First-principles data

crystal	symmetry	system	method	remark	result
ScRh3Si7	R-3c	r2SCAN structure	r2SCAN + Boltzmann transport with a constant mean free path	this method missed its lab check; the mean Hall coefficient's sign depends on the scattering that is assumed; so anisotropic that a polycrystal's value can lie far from the mean	low-field ordinary Hall constant at 295 K for a field applied along the a direction (positive if hole-like) -18.3 ×10⁻¹⁰ m³/C; low-field ordinary Hall coefficient R_H at 295 K for B ∥ c -21.8 ×10⁻¹⁰ m³/C; low-field ordinary Hall constant at 295 K, averaged over field directions (positive if hole-like) -19.5 ×10⁻¹⁰ m³/C
La5Ni2Al3	Cmcm	r2SCAN structure, axes b < c < a	r2SCAN + SOC + Boltzmann transport with a constant relaxation time	the same calculation in r2SCAN missed its lab check on Hall coefficients for a constant mean free path; the mean Hall coefficient's sign depends on the scattering that is assumed	low-field ordinary Hall constant at 295 K for a field applied along the a direction (positive if hole-like) 1.33 ×10⁻¹⁰ m³/C; low-field Hall coefficient R_0 for H ∥ b at T = 295 K -6.60 ×10⁻¹⁰ m³/C; low-field ordinary Hall coefficient R_H at 295 K for B ∥ c -0.356 ×10⁻¹⁰ m³/C; low-field ordinary Hall constant at 295 K, averaged over field directions (positive if hole-like) -1.88 ×10⁻¹⁰ m³/C
monoclinic WP₂	C2/m, no. 12	r2SCAN-optimized geometry with lattice parameters b < c < a	r2SCAN + Boltzmann transport with a constant mean free path	this method missed its lab check; a component's sign depends on the scattering that is assumed; the bands' parts of the mean Hall coefficient nearly cancel, so unequal scattering could change even its sign; so anisotropic that a polycrystal's value can lie far from the mean	low-field ordinary Hall constant at 295 K, averaged over field directions (positive if hole-like) -3.56 ×10⁻¹⁰ m³/C
C15 LuRh₂	-	after r2SCAN structural relaxation	LAK + Boltzmann transport with a constant relaxation time	the same calculation in r2SCAN missed its lab check on Hall coefficients for a constant mean free path	ordinary Hall coefficient for ω_cτ ≪ 1 at 295 K (R_H < 0 for electrons) 0.160 ×10⁻¹⁰ m³/C
orthorhombic Hf₂CuSi₄	Cmcm, no. 63	after r2SCAN structural relaxation, unit cell with c < a < b	r2SCAN + SOC + Boltzmann transport with a constant relaxation time	the same calculation in r2SCAN missed its lab check on Hall coefficients for a constant mean free path; a component's sign depends on the scattering that is assumed; so anisotropic that a polycrystal's value can lie far from the mean	low-field ordinary Hall constant at 295 K for a field applied along the a direction (positive if hole-like) 8.03 ×10⁻¹⁰ m³/C; low-field Hall coefficient R_0 for H ∥ b at T = 295 K -1.12 ×10⁻¹⁰ m³/C; low-field ordinary Hall coefficient R_H at 295 K for B ∥ c 8.33 ×10⁻¹⁰ m³/C; low-field ordinary Hall constant at 295 K, averaged over field directions (positive if hole-like) 5.08 ×10⁻¹⁰ m³/C
orthorhombic Al₆Re	Cmcm, no. 63	r2SCAN-relaxed structure, b < a < c	HSE06 + Boltzmann transport with a constant mean free path	the same calculation in r2SCAN missed its lab check; the mean Hall coefficient's sign depends on the scattering that is assumed; so anisotropic that a polycrystal's value can lie far from the mean	low-field ordinary Hall constant at 295 K for a field applied along the a direction (positive if hole-like) -1.67 ×10⁻¹⁰ m³/C; low-field Hall coefficient R_0 for H ∥ b at T = 295 K -1.89 ×10⁻¹⁰ m³/C; low-field ordinary Hall coefficient R_H at 295 K for B ∥ c -1.29 ×10⁻¹⁰ m³/C; low-field ordinary Hall constant at 295 K, averaged over field directions (positive if hole-like) -1.61 ×10⁻¹⁰ m³/C
tetragonal Ta₂OsB₂	P4/mnc, no. 128	after r2SCAN structural relaxation	r2SCAN + SOC + Boltzmann transport with a constant mean free path	the same calculation in r2SCAN missed its lab check; the mean Hall coefficient's sign depends on the scattering that is assumed	low-field ordinary Hall constant at 295 K for a field applied along the a direction (positive if hole-like) 6.92 ×10⁻¹⁰ m³/C; low-field ordinary Hall coefficient R_H at 295 K for B ∥ c -13.9 ×10⁻¹⁰ m³/C; low-field ordinary Hall constant at 295 K, averaged over field directions (positive if hole-like) -0.011 ×10⁻¹⁰ m³/C
orthorhombic LaPdCd₂	Cmcm, no. 63	r2SCAN-optimized geometry with lattice parameters a < c < b	LAK + Boltzmann transport with a constant relaxation time	the same calculation in r2SCAN missed its lab check on Hall coefficients for a constant mean free path; a component's sign depends on the scattering that is assumed; so anisotropic that a polycrystal's value can lie far from the mean	low-field ordinary Hall constant at 295 K for a field applied along the a direction (positive if hole-like) -1.33 ×10⁻¹⁰ m³/C; low-field Hall coefficient R_0 for H ∥ b at T = 295 K 2.94 ×10⁻¹⁰ m³/C; low-field ordinary Hall coefficient R_H at 295 K for B ∥ c 2.96 ×10⁻¹⁰ m³/C; low-field ordinary Hall constant at 295 K, averaged over field directions (positive if hole-like) 1.52 ×10⁻¹⁰ m³/C
Y3Cu4Ge4	Immm	r2SCAN structure, axes a < b < c	HSE06 + Boltzmann transport with a constant mean free path	the same calculation in r2SCAN missed its lab check; so anisotropic that a polycrystal's value can lie far from the mean	low-field ordinary Hall constant at 295 K for a field applied along the a direction (positive if hole-like) 5.36 ×10⁻¹⁰ m³/C; low-field Hall coefficient R_0 for H ∥ b at T = 295 K 9.24 ×10⁻¹⁰ m³/C; low-field ordinary Hall coefficient R_H at 295 K for B ∥ c 12.1 ×10⁻¹⁰ m³/C; low-field ordinary Hall constant at 295 K, averaged over field directions (positive if hole-like) 8.89 ×10⁻¹⁰ m³/C
tetragonal ZrH₂	-	after r2SCAN structural relaxation	PBEsol + Boltzmann transport with a constant relaxation time	the same calculation in r2SCAN missed its lab check on Hall coefficients for a constant mean free path	low-field ordinary Hall constant at 295 K for a field applied along the a direction (positive if hole-like) -4.24 ×10⁻¹⁰ m³/C; low-field ordinary Hall coefficient R_H at 295 K for B ∥ c -11.5 ×10⁻¹⁰ m³/C; low-field ordinary Hall constant at 295 K, averaged over field directions (positive if hole-like) -6.67 ×10⁻¹⁰ m³/C
tetragonal PdPb₂	I4/mcm, no. 140	after r2SCAN structural relaxation	LAK + Boltzmann transport with a constant mean free path	the same calculation in r2SCAN missed its lab check; a component's sign depends on the scattering that is assumed	low-field ordinary Hall constant at 295 K for a field applied along the a direction (positive if hole-like) -1.13 ×10⁻¹⁰ m³/C; low-field ordinary Hall coefficient R_H at 295 K for B ∥ c -2.30 ×10⁻¹⁰ m³/C; low-field ordinary Hall constant at 295 K, averaged over field directions (positive if hole-like) -1.52 ×10⁻¹⁰ m³/C
MoGe2	Pnma	r2SCAN structure, axes b < a < c	PBEsol + Boltzmann transport with a constant mean free path	the same calculation in r2SCAN missed its lab check; a component's sign depends on the scattering that is assumed	low-field ordinary Hall constant at 295 K for a field applied along the a direction (positive if hole-like) 21.8 ×10⁻¹⁰ m³/C; low-field Hall coefficient R_0 for H ∥ b at T = 295 K -40.8 ×10⁻¹⁰ m³/C; low-field ordinary Hall coefficient R_H at 295 K for B ∥ c -0.798 ×10⁻¹⁰ m³/C; low-field ordinary Hall constant at 295 K, averaged over field directions (positive if hole-like) -6.60 ×10⁻¹⁰ m³/C
cubic LiMgPdSn	F4̄3m, no. 216	-	PBEsol + Boltzmann transport with electron-phonon scattering	the same calculation in r2SCAN missed its lab check on Hall coefficients for a constant mean free path	ordinary Hall coefficient for ω_cτ ≪ 1 at 295 K (R_H < 0 for electrons) 2.03 ×10⁻¹⁰ m³/C; Hall mobility limited by electron-phonon scattering at T = 295 K 26 cm2/V·s
pyrite-type PtBi₂	-	after r2SCAN structural relaxation	r2SCAN + SOC + Boltzmann transport with a constant mean free path	the same calculation in r2SCAN missed its lab check; without dispersion, so weakly bound layers or chains may lie too far apart; the mean Hall coefficient's sign depends on the scattering that is assumed	ordinary Hall coefficient for ω_cτ ≪ 1 at 295 K (R_H < 0 for electrons) 26.2 ×10⁻¹⁰ m³/C
ZrAs2	Pnma	r2SCAN structure, axes b < a < c	r2SCAN + Boltzmann transport with a constant mean free path	this method missed its lab check; the mean Hall coefficient's sign depends on the scattering that is assumed; the bands' parts of the mean Hall coefficient nearly cancel, so unequal scattering could change even its sign; so anisotropic that a polycrystal's value can lie far from the mean	low-field ordinary Hall constant at 295 K for a field applied along the a direction (positive if hole-like) 36.1 ×10⁻¹⁰ m³/C; low-field Hall coefficient R_0 for H ∥ b at T = 295 K -69.0 ×10⁻¹⁰ m³/C; low-field ordinary Hall coefficient R_H at 295 K for B ∥ c -17.9 ×10⁻¹⁰ m³/C; low-field ordinary Hall constant at 295 K, averaged over field directions (positive if hole-like) -16.9 ×10⁻¹⁰ m³/C
hexagonal KNi₂In₉	P6/mmm, no. 191	after r2SCAN structural relaxation	PBEsol + Boltzmann transport with a constant mean free path	the same calculation in r2SCAN missed its lab check; a component's sign depends on the scattering that is assumed	low-field ordinary Hall constant at 295 K for a field applied along the a direction (positive if hole-like) 1.02 ×10⁻¹⁰ m³/C; low-field ordinary Hall coefficient R_H at 295 K for B ∥ c 0.975 ×10⁻¹⁰ m³/C; low-field ordinary Hall constant at 295 K, averaged over field directions (positive if hole-like) 1.00 ×10⁻¹⁰ m³/C